LaY2Rh3C6 (C2) was studied in r2SCAN+D3(BJ)+SOC (remark: doubtful: it includes the strain energy of another functional's geometry), where its mixing energy relative to YRhC2 and LaRhC2 in the Amm2 structure equals 17.84 meV atom⁻¹.